HSE06 hybrid DFT run on Mn7O6Br2 (space group P-4m2, tetragonal) finished: bandgap calculated with the HSE06 hybrid functional = 1.63 eV
HSE06 hybrid DFT run on Cs18Cu5O6Te6 (space group P1) finished: bandgap calculated with the HSE06 hybrid functional = 2.48 eV
HSE06 hybrid DFT run on Sr3Fe2AlO8 (space group Pmmm, orthorhombic) finished: bandgap calculated with the HSE06 hybrid functional = 0.00 eV
HSE06 hybrid DFT run on Eu2RuH6 (space group Fm-3m, cubic) finished: bandgap calculated with the HSE06 hybrid functional = 1.84 eV